Calculated properties

ordered In$_{0.2}$Al$_{0.8}$As$_{0.8}$Sb$_{0.2}$ (Imm2, No. 44) (uniaxial strain ∥ [100]: -2.4%) was studied in LDA, where its electron effective mass equals 0.14 mₑ.

Within GLLB-SC, a sheet of GeP (-1% biaxial strain in its plane) is found to have an electron effective mass of 0.28 mₑ.

Within PBE, La$_{4}$N$_{2}$S$_{3}$ (Pnnm, No. 58) is found to have an electron effective mass of 0.94 mₑ.

Sn$_{5}$PbBa$_{4}$O$_{15}$ (P4/mmm, No. 123) (under +4.5% shear between [100] and [001]) was studied in LAK, where its electron effective mass equals 0.24 mₑ.

Within LDA, AlGaInP$_{3}$ (Imm2, No. 44) (+1.5% equibiaxial strain in (001)) is found to have an electron effective mass of 0.11 mₑ.

WMoSe2Te2 (P3m1) (-0.5% biaxial strain in the (0001) plane) was studied in PBE+D3(BJ), where its electron effective mass equals 0.45 mₑ.

Pb2SnTiO6 (P4/mmm) was studied in PBEsol (remark: doubtful), where its electron effective mass equals 0.70 mₑ.

ScAlN2 (R-3m) (+2% biaxial strain in the (11-20) plane) was studied in PBE (remark: doubtful), where its electron effective mass equals 0.39 mₑ.